DFT results

## Ga4InN5 in R-3m, -0.5% biaxial strain in the (0001) plane
DFT-PBEsol results
strain normal to the (0001) plane: 0.196 %

## ordered Sc0.5In0.5N in R-3m, rhombohedral, -0.8% equibiaxial strain in (0001)
DFT-PBEsol results
strain normal to the (0001) plane: 0.456 %

## Ti2VTa2C5 in R-3m, rhombohedral, -1.5% equibiaxial strain in (0001)
DFT-PBE results
strain normal to the (0001) plane: 0.951 %

## LiAu2 in P-3m1, trigonal, +2.4% equibiaxial strain in (0001)
DFT-PBEsol results
strain normal to the (0001) plane: -1.605 %

## ordered Hf0.4Ti0.6N in R-3m, rhombohedral, +2% equibiaxial strain in (0001)
DFT-PBE results
strain normal to the (0001) plane: -1.432 %

## NbSi6C7 in R3m, -1% biaxial strain in the (0001) plane
DFT-r2SCAN results
strain normal to the (0001) plane: 0.284 %

## Pb4SnSe4Te in R3m, rhombohedral, -1.5% equibiaxial strain in (0001)
rev-vdW-DF2 results
strain normal to the (0001) plane: 1.589 %

## VGe2Sb in R3m, rhombohedral, +1.6% equibiaxial strain in (0001)
DFT-PBEsol results
strain normal to the (0001) plane: -1.141 %